{"compound": "Nb₂Ru₃In", "space_group": "P4/mmm, tetragonal", "method": "PET-OMAD-S (machine-learned potential)", "bulk modulus [GPa]": 204}
{"compound": "Rh₃Mg₂Ga", "space_group": "P4/mmm, tetragonal", "method": "PET-MAD-S 1.6 (machine-learned potential)", "volume [Å³/atom]": 14}
{"compound": "MgGa₂S₂Se₂", "space_group": "P1, triclinic", "method": "DFT (LDA)", "mean electron mass [m_e]": 0.20}
{"compound": "CaBiO3", "space_group": "P21/c", "method": "DFT-HSE06", "lattice constant a [Å]": 5.739, "lattice constant b [Å]": 5.992, "lattice constant c [Å]": 10.08, "density [g/cm³]": 6.902, "mean distance to the nearest neighbour [Å]": 2.167, "β of the conventional cell [°]": 124.5}